sphalerite-type cadmium telluride, tellurium-site phosphorus adjacent to cadmium-site silver, charge +2, Cs symmetry by PBEsol at r²SCAN's lattice (remark: the structure may be metastable in r2SCAN) -> bond length P-Ag (at the defect, 64-site cell, one k-point) 2.315 Å